Simulation summary

- tetragonal Al3 Ca1 Ga3 Ir1 (#99): r²SCAN density of electronic states g(E) within roughly 0.4 eV on either side of the Fermi level 0.321 states/eV per atom
- orthorhombic Mg1 O3 V1 (#63), Sb dopant on a Mg site, substitution level 1/6: GGA-PBEsol substitutional energy 5.64 eV
- (11-20) rhombohedral Al4 Co1 Cu2 surface (#166), 4.1 Å thick layer: r²SCAN surface energy σ 1.45 J m⁻²
- (11-20) trigonal Al2 In1 P1 Sb2 surface (#156), 10.7 Å thick layer: HSE theoretical band gap 1.13 eV
- (0 0 1) cubic CaZrF<sub>6</sub> surface (#225), 12.8 Å thick layer: r2SCAN+D3(BJ) surface energy σ 0.39 J m⁻²
- tetragonal Br5 Cs2 Nb1 S1 (#107), neutral missing Br atom (site 1 of 2), supercell of 36 atoms: r²SCAN net spin magnetic moment per cell 1 Bohr magnetons, highest spin magnetic moment among all atomic sites 0.474 Bohr magnetons
- orthorhombic Ca1 Ga3 Ru2 (#63): r²SCAN mean atomic volume 18.0 A^3/atom
- Sc3 Se1, thin film exposing the (001) face, approx. thickness 8 Å, Al instead of the outermost Sc: mBEEF theoretical band gap 0.00 eV
- monoclinic Au4 Ti1 (#12): r2SCAN+rVV10 density of electronic states g(E) within roughly 0.4 eV on either side of the Fermi level 0.676 states/eV per atom
- hexagonal Ga3 O9 Sc1 Y2 (#173): r²SCAN E<sub>f</sub> -3.03 eV/atom
- tetragonal Ca1 Cu2 Zn2 (#139): SevenNet-0 (machine-learned potential) (remark: without LO-TO splitting) highest phonon wavenumber at q = 0 (without LO–TO splitting) 198 1/cm
- HgZn4SeTe4 (R3m): PET-OMat-S+D3(BJ) (machine-learned potential) bulk modulus B<sub>0</sub> 47 GPa
- orthorhombic C1 N1 (#58), Be dopant on a N site, substitution level 1/16: GGA-PBEsol (remark: doubtful: the moment doesn't fit the electron count, so bands are partly filled on this k-mesh) net spin magnetic moment per cell 0.874 Bohr magnetons, highest spin magnetic moment among all atomic sites 0.148 Bohr magnetons
- orthorhombic Ag3 Nb1 Se2 Te2 (#35), Zn dopant on an Ag site (site 2 of 2), substitution level 1/12: r²SCAN net spin magnetic moment per cell 1 Bohr magnetons, highest spin magnetic moment among all atomic sites 0.365 Bohr magnetons
- (0 0 1) tetragonal Cu1 Ni1 Te1 surface (#129), 11.5 Å thick layer: PBEsol+DMFT maximum PM-phase persistent d-shell moment 0.106 Bohr magnetons, max. instantaneous d moment 0.942 Bohr magnetons, effective mass enhancement 1.306
- tetragonal Al3 Rh1 Ru2 (#123), Au dopant on a Rh site, substitution level 1/4: GGA-PBEsol density of electronic states g(E) within roughly 0.4 eV on either side of the Fermi level 0.519 states/eV per atom
- trigonal Br6 Cd1 In1 Rb1 (#149): r²SCAN bulk modulus B<sub>0</sub> 14 GPa
- monoclinic Hf3 S4 Te4 Zr1 (#6), two-dimensional crystal, 2L: DFT-LDA (remark: doubtful) work function φ 5.15 eV
- orthorhombic ordered Cd<sub>0.875</sub>Zn<sub>0.125</sub>S (#44), neutral missing Cd atom (site 2 of 4), 32-atom supercell, referenced to the pure elements: PET-OMat-S (machine-learned potential) E<sub>f</sub> 2.37 eV
- trigonal Ru1 Te2 Zr6 (#157), neutral Te interstitial, 27-atom supercell, referenced to the pure elements: HSE (remark: doubtful: it includes the strain energy of another functional's geometry) E<sub>f</sub> 2.26 eV
- monoclinic Al3 As3 In1 P1 (#6): evGW0@r2SCAN theoretical band gap 1.87 eV
- trigonal Ba2 Sn3 Zn6 (#157), neutral missing Zn atom (7-fold site), 33-atom supercell, referenced to the pure elements: AM05 (remark: doubtful: it includes the strain energy of another functional's geometry) E<sub>f</sub> 0.73 eV
- hexagonal La3 O6 Y1 (#187), neutral missing La atom (site 2 of 3), supercell of 30 atoms: r²SCAN net spin magnetic moment per cell 2.926 Bohr magnetons, highest spin magnetic moment among all atomic sites 0.290 Bohr magnetons
- orthorhombic C3 Hf2 N1 Ta2 (#47), neutral C-on-N antisite, supercell of 32 atoms: GGA-PBEsol density of electronic states g(E) within roughly 0.4 eV on either side of the Fermi level 0.235 states/eV per atom